Calculated properties

DFT-r2SCAN run on Ca2NF (space group Fd-3m, #227), T/K = 300 finished: lattice heat conductivity = 3.8 W/m·K, κL (isotopically pure) = 3.9 W/m·K, phonon thermal conductivity κph in grains of size 100 nm = 2.7 W/m·K, lattice contribution to the thermal diffusivity = 1.6 mm²/s, volumetric heat capacity at constant volume = 2.35 MJ/(m³ K), specific-heat-weighted anharmonic phonon linewidth in percent of frequency = 4.6
r2SCAN+U run on 6H-Ba3FeRu2O9, T/K = 300 finished: cubic anharmonic force as a percentage of the harmonic force at classical thermal displacements = 18, percentage contribution of four-phonon processes to the scattering of heat-carrying phonons = 5, tunnelling contribution as a percentage of thermal conductivity = 10
r2SCAN+rVV10 run on AcPaS4 (space group P4/mmm, #123) finished: highest phonon frequency ω_max = 328 1/cm, phonon band center = 179 1/cm, Debye temperature θD from the average phonon frequency = 343 K, width of the widest forbidden frequency range between phonon bands = 0 1/cm, zero-point energy = 33.3 meV atom⁻¹, constant-volume specific heat capacity at 298 K = 0.237 J/(g K)
HSE06 + spin-orbit coupling run on Nb2Ru3Ge2 (space group R3m, #160), p-type transport finished: S at carrier concentration 1e+18 cm⁻³ and T = 300 K = 541 μV/K, S at carrier concentration 1e+19 cm⁻³ and T = 300 K = 345 μV/K, S at carrier concentration 1e+20 cm⁻³ and T = 300 K = 168 μV/K, S at carrier concentration 1e+21 cm⁻³ and T = 300 K = 48 μV/K